Calculated properties

When tetragonal As2 La1 Rh2 in P4/nmm is calculated with r2SCAN, the largest site-resolved magnetic moment is 0.35 μB, the μ$_{0M}$ is 0.00 T, the absolute spin polarisation at the Fermi level is 0.0 % and the energy of the lowest non-ferromagnetic order relative to the ferromagnetic state is -0.5 meV per magnetic atom.
When monoclinic Ba2 O9 V3 in P2$_1$ is calculated with r²SCAN+rVV10, the largest site-resolved magnetic moment is 0.69 μB, the μ$_{0M}$ is 0.00 T and the energy of the lowest non-ferromagnetic order relative to the ferromagnetic state is -3 meV per magnetic atom.